{"compound": "monoclinic Cr3O8Te", "space_group": "Pm", "method": "HSE06", "largest spin moment on one atom [μB]": 2.225}
{"compound": "orthorhombic CdHg3STe3", "space_group": "Pmm2", "method": "Stillinger-Weber (force field)", "volume [Å³/atom]": 31}
{"compound": "Zn2OSe", "space_group": "P-6m2", "system": "at 6 GPa", "method": "PBE", "lattice constant a [Å]": 3.702, "lattice constant c [Å]": 17.27, "density [g/cm³]": 5.488, "mean distance to the nearest neighbour [Å]": 2.188, "mean distance from the Zn site to its first shell of neighbours [Å]": 2.270}
{"compound": "trigonal C5Si4Sn", "space_group": "P3m1", "method": "TPSS", "electron effective mass [m_e]": 0.40}
{"compound": "CdZnSi", "space_group": "P-6m2", "system": "at 12 GPa", "method": "PBE", "density of states within about 0.2 eV of the Fermi level [states/eV per atom]": 0.329}
{"compound": "trigonal CuPtSn2", "space_group": "P-3m1", "method": "PBEsol", "formation energy [eV/atom]": -0.4}
{"compound": "MgZnSe2", "space_group": "P4/mmm", "method": "PBEsol", "shear modulus (Hill average) [GPa]": 44.46, "Young's modulus (Hill average) [GPa]": 110.5, "elastic constant C11 [GPa]": 132.1, "elastic constant C12 [GPa]": 48.30, "elastic constant C13 [GPa]": 36.88, "elastic constant C33 [GPa]": 135.5}
{"compound": "cubic Nb6NiZn", "space_group": "Pm-3", "method": "PBE", "volume [Å³/atom]": 17}